Simulation summary

Crystal	Symmetry	System	Theory	Remark	Result
Ti3Mo	I4/mmm	-	DFT (LDA)	doubtful: the average over energy may be far from the value at the Fermi level itself, and can even change the other way	density of states within about 0.2 eV of the Fermi level 1.517 states/eV per atom
Ca2Au2Ga3Al	Cm	+3.6% uniaxial strain along [100]	optB88-vdW	-	density of states within about 0.2 eV of the Fermi level 0.295 states/eV per atom
Fe2CoNi	P4/mmm	-	WC	-	density of states within about 0.2 eV of the Fermi level 1.176 states/eV per atom; mean Fermi velocity 2.382 10⁵ m/s; spin polarisation near the Fermi level -74.21 %; largest spin moment on one atom 2.656 μB
GeSiC	I-4m2	+1.5% biaxial strain in the (001) plane	OFR2	-	density of states within about 0.2 eV of the Fermi level 0.086 states/eV per atom
TiAu4	I4/m	-	DFT (LDA)	doubtful: the average over energy may be far from the value at the Fermi level itself, and can even change the other way	density of states within about 0.2 eV of the Fermi level 0.709 states/eV per atom
LaIr2Sn2	I4/mmm	on the lattice of LaIr2Ga2	optB86b-vdW	-	density of states within about 0.2 eV of the Fermi level 0.578 states/eV per atom
CrIr3	Pm-3m	-0.75% uniaxial strain along [111]	hybrid DFT (HSE06)	-	density of states within about 0.2 eV of the Fermi level 0.533 states/eV per atom; spin polarisation near the Fermi level 39.67 %; largest spin moment on one atom 2.983 μB
TiAl3-type InPd3	I4/mmm	-	AM05	-	density of states within about 0.2 eV of the Fermi level 0.436 states/eV per atom; mean Fermi velocity 6.034 10⁵ m/s
TaRu4Au	F-43m	-	DFT (r2SCAN)	-	density of states within about 0.2 eV of the Fermi level 1.338 states/eV per atom; shear modulus (Hill average) 70.26 GPa; Young's modulus (Hill average) 193.7 GPa; elastic constant C11 346.6 GPa; elastic constant C12 226.4 GPa; elastic constant C44 77.97 GPa
Zr3O	R-3c	+3% biaxial strain in the (11-20) plane	DFT (LDA)	-	density of states within about 0.2 eV of the Fermi level 0.529 states/eV per atom
Sn3SSe2Te3	P3m1	on the lattice of Pt3SSe2Te3	DFT (LDA)	doubtful	density of states within about 0.2 eV of the Fermi level 0.394 states/eV per atom
CaCuGa6	P4/mmm	at 5 GPa	DFT (LDA)	-	density of states within about 0.2 eV of the Fermi level 0.226 states/eV per atom
NbFeGa5	P4/mmm	on the lattice of ZrFeGa5	DFT (PBEsol)	-	density of states within about 0.2 eV of the Fermi level 0.516 states/eV per atom
Co3Ni	P-6m2	-0.5% biaxial strain in the (0001) plane	DFT (PBEsol)	-	density of states within about 0.2 eV of the Fermi level 0.959 states/eV per atom; mean Fermi velocity 3.053 10⁵ m/s; spin polarisation near the Fermi level -67.75 %; largest spin moment on one atom 1.687 μB
Ni3AgSb2Bi	Cm	-	DFT (LDA)	-	density of states within about 0.2 eV of the Fermi level 0.448 states/eV per atom
Ti2N2Se	P-3m1	on the lattice of Ti2N2S	TM	-	density of states within about 0.2 eV of the Fermi level 0.103 states/eV per atom
TiPt6Sn	P4/mmm	-	r²SCAN+rVV10	-	density of states within about 0.2 eV of the Fermi level 0.315 states/eV per atom
Y2CoPd3	R-3m	-	DFT (LDA)	-	density of states within about 0.2 eV of the Fermi level 0.942 states/eV per atom; spin polarisation near the Fermi level -47.65 %; largest spin moment on one atom 0.922 μB
Ta2Nb2VN5	P-6m2	-	DFT (r2SCAN)	-	density of states within about 0.2 eV of the Fermi level 0.060 states/eV per atom
La4Ag5Au	Amm2	-	optPBE-vdW	-	density of states within about 0.2 eV of the Fermi level 0.924 states/eV per atom
PtPd3Ni4	I4/mmm	+1.5% biaxial strain in the (001) plane	DFT (PBEsol)	-	density of states within about 0.2 eV of the Fermi level 1.571 states/eV per atom; spin polarisation near the Fermi level -67.39 %; largest spin moment on one atom 0.754 μB; energy relative to the unstrained cell 3.679 meV/atom; mean in-plane stress, positive in tension 2.930 GPa
Mn3CuAl4	Pmmm	+2.4% biaxial strain in the (001) plane, other dimensions held	DFT (r2SCAN)	-	density of states within about 0.2 eV of the Fermi level 0.523 states/eV per atom; spin polarisation near the Fermi level -36.09 %; largest spin moment on one atom 3.029 μB
RuSn2	I4/mcm	-2.4% uniaxial strain along [100]	PBEsol+SOC	-	density of states within about 0.2 eV of the Fermi level 0.622 states/eV per atom
Hf4WN4	I4/m	+3.6% biaxial strain in the (100) plane, other dimensions held	DFT (r2SCAN)	-	density of states within about 0.2 eV of the Fermi level 0.181 states/eV per atom; mean in-plane stress, positive in tension 18.84 GPa